Calculated properties

A randomly mixed alloy of RhGa₀.₅Mg₀.₅ (space group Pm3̄m, No. 221) was studied in r2SCAN, where its formation energy equals -0.71 eV per atom. Within HSE06, the (100) BaRh₂Ge₄S₆ surface (space group Pbca, No. 61) (S termination above Ge, from the bulk band edges) is found to have an ionization potential of 5.57 eV.